First-principles data

Crystal, Space group, Case, Theory, Result
ZnBeO2, Pna21, "wavelength: 193, thickness: 1200, diameter: 40, bias: 3, gap: HSE06, bands: semilocal", "a photodiode's simulation (drift-diffusion, with HSE06's gap and AMSET on r²SCAN's bands)", photodiode bandwidth 19.93 GHz; quantum efficiency at 193 nm 100 %; bandwidth-efficiency product 19.93 GHz; saturation current density 2012.2 A/cm²
GaInMgTe₂Se₂, C2, "wavelength: 430, thickness: 400, diameter: 20, bias: 0.8, gap: HSE06, bands: semilocal", "a photodiode's simulation (drift-diffusion, with HSE06's gap and AMSET on r²SCAN's bands)", photodiode bandwidth 38.96 GHz; quantum efficiency at 430 nm 100 %; bandwidth-efficiency product 38.95 GHz; saturation current density 6252.4 A/cm²